DFT results

| Formula | Symmetry | Method | Remark | Result | experimental value |
|---|---|---|---|---|---|
| AsBiCd2Rb2 | P4mm | GGA-PBEsol | - | elastic tensor component C44 9.04 GPa; VRH Poisson's ratio 0.263; polycrystalline longitudinal elastic wave velocity v_l 2.556 km s⁻¹; polycrystalline shear wave velocity 1.449 km s⁻¹; Debye characteristic temperature from elastic data 151.3 K | - |
| Al3As2In3Sb4 | P3m1 | r²SCAN | - | elastic tensor component C44 23.29 GPa; VRH Poisson's ratio 0.277; calculated Vickers hardness (empirical relation) 4.240 GPa; polycrystalline longitudinal elastic wave velocity v_l 4.317 km s⁻¹; polycrystalline shear wave velocity 2.397 km s⁻¹; Debye characteristic temperature from elastic data 255.6 K | - |
| H4MnNBr3 | P63 | PET-OMat-S (machine-learned potential) | not the ground state | elastic tensor component C44 2.28 GPa; VRH Poisson's ratio 0.251 | - |
| TiAgZn2 | Fm-3m | GGA-PBEsol | - | elastic tensor component C44 82.35 GPa; VRH Poisson's ratio 0.325; polycrystalline longitudinal elastic wave velocity v_l 4.841 km s⁻¹; polycrystalline shear wave velocity 2.465 km s⁻¹; Debye characteristic temperature from elastic data 334.5 K | - |
| Sn4Te5Zn | I4 | PET-OMAD-S (machine-learned potential) | - | elastic tensor component C44 11.32 GPa; VRH Poisson's ratio 0.291; polycrystalline longitudinal elastic wave velocity v_l 3.152 km s⁻¹; polycrystalline shear wave velocity 1.712 km s⁻¹; Debye characteristic temperature from elastic data 184.3 K | - |
| ordered Ta0.1Nb0.9 | P4/mmm | GFN1-xTB (tight binding) | - | elastic tensor component C44 45.61 GPa; VRH Poisson's ratio 0.334; polycrystalline longitudinal elastic wave velocity v_l 4.260 km s⁻¹; polycrystalline shear wave velocity 2.125 km s⁻¹; Debye characteristic temperature from elastic data 266.9 K | Ta0.1Nb0.9 (alloy, Im-3m): Debye temperature 271 K |
| BaZrS3 | I4/mcm | PET-MAD-S 1.6 (machine-learned potential) | - | elastic tensor component C44 15.97 GPa; VRH Poisson's ratio 0.328; polycrystalline longitudinal elastic wave velocity v_l 5.186 km s⁻¹; polycrystalline shear wave velocity 2.625 km s⁻¹; Debye characteristic temperature from elastic data 299.4 K | - |
| Pd3Si | Pm-3m | SG4 | - | elastic tensor component C44 97.54 GPa; VRH Poisson's ratio 0.339; polycrystalline longitudinal elastic wave velocity v_l 5.489 km s⁻¹; polycrystalline shear wave velocity 2.708 km s⁻¹; Debye characteristic temperature from elastic data 376.7 K | - |
| AuInSn | R3m | SevenNet-0 (machine-learned potential) | - | elastic tensor component C44 7.79 GPa; VRH Poisson's ratio 0.454; polycrystalline longitudinal elastic wave velocity v_l 2.278 km s⁻¹; polycrystalline shear wave velocity 0.664 km s⁻¹; Debye characteristic temperature from elastic data 77.04 K | - |
| AgMg4Pd2Pt | R-3m | PET-OMat-S (machine-learned potential) | - | elastic tensor component C44 18.38 GPa; VRH Poisson's ratio 0.404; polycrystalline longitudinal elastic wave velocity v_l 3.833 km s⁻¹; polycrystalline shear wave velocity 1.539 km s⁻¹; Debye characteristic temperature from elastic data 203.1 K | - |
| Rh3Ni3Ag2Al8 | P4/mmm | PET-OMat-S (machine-learned potential) | - | elastic tensor component C44 93.52 GPa; VRH Poisson's ratio 0.333; polycrystalline longitudinal elastic wave velocity v_l 5.672 km s⁻¹; polycrystalline shear wave velocity 2.841 km s⁻¹; Debye characteristic temperature from elastic data 396.4 K | - |
| Ge2PtZr | P4/nmm | MACE-MPA-0 (machine-learned potential) | - | elastic tensor component C44 81.88 GPa; VRH Poisson's ratio 0.271; polycrystalline longitudinal elastic wave velocity v_l 4.824 km s⁻¹; polycrystalline shear wave velocity 2.704 km s⁻¹; Debye characteristic temperature from elastic data 344.1 K | - |
| FeMnPd2 | I4/mmm | HSE | not the ground state | elastic tensor component C44 59.39 GPa; maximum spin magnetic moment on a single atom 4.395 Bohr magnetons | - |
| Pb2V | P6_222 | MACE-MPA-0 (machine-learned potential) | not the ground state; doubtful: it relaxed to a cell whose proportions differ from the given one's by over 8% | elastic tensor component C44 9.80 GPa; VRH Poisson's ratio 0.378; polycrystalline longitudinal elastic wave velocity v_l 2.319 km s⁻¹; polycrystalline shear wave velocity 1.026 km s⁻¹; Debye characteristic temperature from elastic data 118.4 K | - |
| AlAs5BGa3 | R3m | GGA-PBEsol | - | elastic tensor component C44 41.54 GPa; VRH Poisson's ratio 0.253; calculated Vickers hardness (empirical relation) 6.841 GPa; polycrystalline longitudinal elastic wave velocity v_l 5.266 km s⁻¹; polycrystalline shear wave velocity 3.028 km s⁻¹; Debye characteristic temperature from elastic data 363.5 K | - |
| AgAu3Ga4O8 | R-3m | MACE-MPA-0 (machine-learned potential) | - | elastic tensor component C44 29.13 GPa; VRH Poisson's ratio 0.331; polycrystalline longitudinal elastic wave velocity v_l 4.606 km s⁻¹; polycrystalline shear wave velocity 2.313 km s⁻¹; Debye characteristic temperature from elastic data 331.5 K | - |